WC gives NiPdGeSi [Pm, no. 6] ((2+2) SL) a mean atomic volume of 14.1 A^3/atom.